DFT results

According to r2SCAN, the intrinsic SF on (111) in Ir [No. 225] (in-plane biaxial strain of −2% (negative = compressive)) (remark: not checked against measurements) has a fault energy of 449 mJ/m². At the harmonic transition-state theory on rev-vdW-DF2 level, the decomposition of chemisorbed or physisorbed AlBrI₃ to surface-bound AlI₃ and Br on Al/Sc-terminated Al₃Sc(111) (remark: this method missed its lab check on barriers; a lower path, on which other bonds change too, may exist) shows a log10 of the forward rate constant in s⁻¹ (200 °C) of 3.7, a log10 of the forward rate constant in s⁻¹ (300 °C) of 5.3, a log10 of the forward rate constant in s⁻¹ (400 °C) of 6.4 and a log10 of the backward rate constant in s⁻¹ (300 °C, per site at unit coverages) of -3.1. At the r2SCAN level, an O atom (bonded to 2 In, 1 Ga and 1 Zn; 2.81 Å from the defect) at interstitial H (charge -1; as a hydroxyl; nearest metals Zn at 2.3 Å, Zn at 2.4 Å, Ga at 2.7 Å, Zn at 2.7 Å and Ga at 2.7 Å) in amorphous InGaZnO_x (In/Ga/Zn molar ratio 2/2/1) (remark: not checked against measurements; a learned potential made the glass; the structure isn't a minimum in HSE06; metals trap two of the electrons, and in HSE06 such forms are almost never as stable as charge +1; without the cell's charged background, about 0.2 eV higher per unit of positive charge; with the core hole its sign may differ) shows an initial-state O 1s binding-energy shift (relative to its element's mean in the defect-free film) of 0.16 eV and an initial-state O 1s binding-energy shift (relative to the same atom without the defect) of 0.02 eV. According to r²SCAN+rVV10, the etch step (*Si)2(*SiCl)SiCl → the surface without it + SiCl2(g) (SiCl2 leaving, with its neighbour's Cl) on silicon (100)-(2×1) with a single chlorine on each dimer atom (1.18 nm² surface cell) (remark: this method missed its lab check on barriers; for the first to leave a perfect terrace) has an activation barrier of 5.08 eV and a reverse barrier (from the adsorbed products) of 0.08 eV. According to r²SCAN with spin–orbit coupling, LuRhGe [No. 62] (DFT-r2SCAN optimised structure, b_0 < a_0 < c_0) has a ballistic conductance per area (across the (111) plane) of 0.336 ×10¹⁵ S/m². At the r²SCAN + defect scattering theory level, Mg on Rh's site in Rh [Fm-3m] shows a residual resistivity in the dilute limit of 3.06 μΩ cm per at.%. According to ωB97M-V without VV10//ωB97X-D3(BJ), gaseous Fe(acac) (name: (acetylacetonato)iron) (remark: a ground state's spin is unsure) has a dipole moment of 3.69 D. At the r²SCAN ΔSCF level, a Ga atom (neighbours O at 1.88, 1.88 and 1.90 Å; H at 1.57 Å; nearest metal In at 2.98 Å; 1.57 Å from the defect) at an O vacancy holding one H (charge +1; as H on metal; the missing O was bonded to 3 In and 1 Ga; nearest metals Ga at 1.8 Å, In at 2.4 Å, In at 2.5 Å, In at 2.5 Å and Ga at 3.6 Å) in amorphous InGaZnO_x (In/Ga/Zn molar ratio 2/1/2) (remark: not checked against measurements; a learned potential made the glass; without the cell's charged background, about 0.2 eV higher per unit of positive charge) shows a core-level Ga 2p binding-energy shift (relative to its element's mean in the defect-free film) of 0.33 eV. At the PBEsol level, Mo self-diffusion along the Σ9 (114)[1-10] symmetric tilt grain boundary in bcc Mo (remark: the same calculation in r2SCAN missed its lab check) shows a migration barrier of the Mo vacancy (along [1-10]) of 1.02 eV, a migration barrier of the Mo vacancy (along [22-1]) of 1.02 eV, a migration barrier of the Mo self-interstitial (along [1-10]) of 0.47 eV and a migration barrier of the Mo self-interstitial (along [22-1]) of 0.80 eV. At the a collision-limit estimate on PBE0-D3(BJ) level, the gas-phase reaction AlHEt2 → AlHEt + Et (remark: not checked against measurements) shows a log10 of an upper bound on the high-pressure rate constant in s⁻¹ (200 °C) of -13.7, a log10 of an upper bound on the high-pressure rate constant in s⁻¹ (300 °C) of -7.9 and a log10 of an upper bound on the high-pressure rate constant in s⁻¹ (400 °C) of -3.8. At the LAK + Landauer transport level, carbon at the asymmetric (8 -9 1 5)/(4 -3 -1 -15) grain boundary with 86° misorientation in hexagonal close-packed ruthenium (lowest arrangement found, 3.86 solute atoms per nm²) (remark: the same calculation in r2SCAN missed its lab check on pure metals' clean boundaries; the solute changed the boundary's structure) shows a specific resistance added to the clean boundary's of -0.019 fΩ m², a specific resistance of 0.803 fΩ m², a mean electron reflection probability (incident from the (8 -9 1 5) grain) of 53.9 %, a mean electron reflection probability (incident from the (4 -3 -1 -15) grain) of 59.9 % and a Landauer conductance per area of 0.7087 ×10¹⁵ S/m². At the HSE06 (partly with r²SCAN force constants) + T-matrix level, the Hᵢ defect in zinc-blende AlP (in the q = +1 charge state) (remark: not checked against measurements; the defect's scattering is probably a little low; a weak resonance can come from the cell's size; rough, as an atom is too loosely held to be harmonic) shows a resonant phonon-scattering frequency of 2.0 THz. According to PBEsol ΔSCF on HSE06 geometries, a Ge atom (bonded to 4 Ge at 2.45 to 2.46 Å; 6.9 Å into the Ge from the interface) in a stack of GeO₂/Ge(110) (remark: atoms' shifts narrowly missed their lab check; one small model of the interface) has a core-level Ge 2p binding-energy shift (relative to the mean line inside the Ge) of 0.00 eV, an initial-state part of the Ge 2p shift (relative to the mean line inside the Ge) of 0.00 eV and a final-state (screening) part of the Ge 2p shift (relative to the mean line inside the Ge) of 0.00 eV. According to ωB97X-D3(BJ), the gas-phase addition RuO4 + NH3 → RuO2(NH2O)(OH) has a Hirshfeld charge on the Ru in the product of 0.87 e and a Hirshfeld charge on the N in the product of -0.16 e. At the HSE06 on r²SCAN geometries level, a Ga atom (bonded to 4 O at 1.86 to 1.91 Å) in amorphous Ga₂O₃ (defect-free quenched configuration #2) (remark: such values missed their lab check; a learned potential made the glass) shows a quadrupole coupling C_Q of ⁷¹Ga of 8.3 MHz. At the LC-ωPBE-D3(BJ)/SMD//B3LYP-D4 level, the aqueous cleavage of the Si-O bond of Si(CH=CH2)(OH)2-OSiH3 (a cluster model of a low-k film or a silane's monolayer) by F⁻ (associative pathway, 3 additional explicit waters, etchant concentration 1 mol/L) (remark: this method missed its lab check) shows a Gibbs energy barrier at 25 °C (largest rise from the reactants or any minimum reached first) of 69.8 kJ/mol and a log10 of the Eyring rate per bond in s⁻¹ (25 °C, 1 mol/L of etchant) of 0.6. At the r2SCAN level, F interstitial in amorphous In-Ga-Zn-O (In:Ga:Zn = 1:2:1) (charge -1, as a fluoride ion, with F bonded to Ga at 2.11 Å, Zn at 2.12 Å, Ga at 2.34 Å, In at 2.49 Å) (remark: a learned potential made the glass) shows a highest harmonic wavenumber of the defect's atoms, with the host held of 322 cm-1 and a Bader charge of that F of -0.82 e. At the PBE0-D3(BJ)/SMD//B3LYP-D4 with no outer waters and a literature proton hydration energy level, the aqueous half-reaction [SnCl4(H2O)2] + 2 e⁻ ⇌ [SnCl4]²⁻ + 2 H2O (remark: the same calculation in ωB97M-V/SMD missed its lab check; the method's mean absolute error on like measurements is 0.38 V) shows a standard reduction potential vs SHE of 0.17 V. At the r2SCAN level, an O atom (neighbours Ga at 1.81 Å (which has 4 O), Ga at 1.84 Å (4 O), Ga at 2.27 Å (4 O); 2.72 Å from the defect) at an O vacancy holding one H (charge 0; as H on metal; the missing O was bonded to 2 Ga and 1 Zn; nearest metals Ga at 1.8 Å, Ga at 2.0 Å, Zn at 2.1 Å, Ga at 2.9 Å and Ga at 3.6 Å) in amorphous InGaZnO_x (In/Ga/Zn molar ratio 1/4/1) (remark: a learned potential made the glass; it may ionize in a larger cell; this form is never the stable one in HSE06) shows a net s spin on the atom (in its PAW sphere) of 0.015 electrons and a net p spin on the atom (in its PAW sphere) of 0.032 electrons. At the harmonic transition-state theory on r²SCAN+rVV10//rev-vdW-DF2 level, Nb(CH₃)₂* → Nb(CH₃)* + CH₃* on Si-terminated NbSi₂(10-12) (remark: the same calculation in rev-vdW-DF2 missed its lab check on barriers; a bond is so stretched that an adsorbate may be little more than its pieces) shows a log10 of the forward rate constant in s⁻¹ (200 °C) of 12.0, a log10 of the forward rate constant in s⁻¹ (300 °C) of 12.3 and a log10 of the forward rate constant in s⁻¹ (400 °C) of 12.4. According to rev-vdW-DF2//r²SCAN+rVV10, the reaction O-H* + CoCp2 → O-Co(C5H5)* + CpH (CoCp2 = bis(cyclopentadienyl)cobalt) at a full inhibitor layer of (dimethylamino)trimethylsilane (bound by SiMe3(NMe2) + H* → SiC3H9* + C2H7N; 2.8 per nm²) on OH-terminated amorphous SiO₂ (4.1 OH nm⁻²) (1.45 nm² supercell) (remark: not checked against measurements; a higher saddle may lie on the way; from a constrained structure, not a true saddle; one patch of a glass that a learned potential made; the slab has a lower form) has a transition-state energy (relative to the separated reactants) of 2.55 eV, an activation barrier (from the adsorbed state) of 3.00 eV and a shift of the transition-state energy by the inhibitor (inhibited less uninhibited surface, each at its best site) of 2.60 eV. At the rev-vdW-DF2 level, gaseous Hf(C11H19NSi)Cl2 (C11H19NSi has SMILES CC(C)(C)[N-][Si](C)(C)c1ccc[cH-]1) (from the crystal with space group P-1, 2 formula units per primitive cell, hypothetical packing copied from the Ti analogue, an ordered model of a disordered crystal) shows a dipole moment of 3.24 D, a mean Hf-Cl bond length of 2.365 Å, a mean Hf-N bond length of 2.043 Å and a mean Hf-C bond length of 2.478 Å. At the r²SCAN+rVV10 level, the etch step *GeF2 + HF(g) → *GeF2-F + H (on 1 O) (HF splitting its H-F bond) on fluorinated rutile GeO2(110), with 5.6 terminal F and 5.6 bridging F per nm² (at a site with one Ge that starts bonded to O at 1.84, O at 1.84, O at 1.86, O at 1.86, F at 1.92 and F at 1.92 Å, 1.07 nm² cell) (remark: not checked against measurements; other bonds change too; sensitive to the slab's thickness; the product isn't quite the equation's) shows a reverse barrier of 0.37 eV. At the ωB97M-V//ωB97X-D3(BJ) level, the reactant complex of the gas-phase abstraction InCl3 + SiH3 → InCl2 + SiH3Cl (doublet) (remark: not checked against measurements) shows an enthalpy at 298 K relative to the separated reactants of -42.5 kJ/mol. According to CCSD(T)//ωB97X-D3(BJ), gaseous SnCl2(NH2) (name: amidodichlorotin) (remark: not checked against measurements) has a vertical ionization energy of 8.76 eV, an adiabatic ionization energy of 7.98 eV, a vertical electron affinity of 2.66 eV, an adiabatic electron affinity of 3.45 eV and an anion vertical detachment energy of 4.18 eV. At the HSE06 ΔSCF on r²SCAN+rVV10 geometries level, an O atom (in C2H5O; bonded to C, and to Zn of the surface; accepting 2 H bonds from O) of reacted EtOH (split into C2H5O (on Zn) and H (on O)) on hydroxylated wurtzite ZnO(0001) (5.6 bridging OH/nm²) (coverage 0.92 × 10¹⁴ cm⁻²) (remark: the slab has an unscreened polarization field; the slab's own field lowers the top's lines by roughly 0.2 eV against the substrate's; other products may be lower) shows a core-level O 1s binding energy (from the vacuum level of the adsorbate-free surface, calibrated to one measured line) of 533.89 eV and a core-level O 1s binding-energy shift (relative to the substrate's own line) of 0.78 eV. According to PBEsol (partly with r²SCAN force constants) + T-matrix, the Fe(Si) defect in 3C-SiC [No. 216] (net charge: -1, number of unpaired electrons: 5) (remark: not checked against measurements; the defect's scattering is probably a little low; a weak resonance can come from the cell's size; leaves out scattering by the defect's spin or reorientation) has a resonant phonon-scattering frequency of 6.0 THz. According to transition-state theory on r²SCAN+rVV10, one NO molecule in phosphosilicate glass (P/Si molar ratio 0.125, simulated as Si₃₂P₄O₇₄) (at the migration bottleneck of one glass model, inside a ring with 7 Si, 2 P and 9 O members, centred 1.5 Å from the nearest atom before gas insertion, tightest contact 2.16 Å from guest N to host O) (remark: not checked against measurements; the glass is a bond-switching model; the search can miss sites where the gas takes an electron or reacts; uncertain by an order of magnitude or more; a real film may be far more permeable) has a log10 of the permeability in mol/(m s Pa) (that cell's, dilute gas, 25 °C) of -29.3, a log10 of the permeability in mol/(m s Pa) (that cell's, dilute gas, 200 °C) of -24.3, a log10 of the permeability in mol/(m s Pa) (that cell's, dilute gas, 400 °C) of -21.7 and a log10 of the permeability in mol/(m s Pa) (that cell's, dilute gas, 900 °C) of -18.9. According to r2SCAN, the Σ3 (112)[1-10] symmetric tilt grain boundary in CsCl-type NiAl (remark: not checked against measurements) has a grain boundary energy of 0.427 J/m² and an excess volume per area of 0.12 Å. At the r2SCAN level, an O atom (bonded to 4 Zn at 1.90 to 2.00 Å) in indium zinc oxide (amorphous, 1 In per 2 Zn) (defect-free quenched configuration #1) (remark: such values missed their lab check; a learned potential made the glass) shows a quadrupole coupling C_Q of ¹⁷O of -1.78 MHz and a field-gradient asymmetry η of 0.53. At the ωB97M-V//ωB97X-D3(BJ) level, gaseous MoH2Cl2 (name: dichlorodihydridomolybdenum) shows a ground-state spin multiplicity of 3. According to HSE06, hexagonal wurtzite Al₀.₆₇Sc₀.₃₃N with a cation-site Zn fraction of 4.17% and an anion-site O fraction of 4.17% (cell and ions relaxed to zero stress, single Al₃₀Sc₁₆Zn₂N₄₆O₂ SQS cell) (remark: this method missed its lab check) has a computed band gap (counting any defect levels) of 4.31 eV.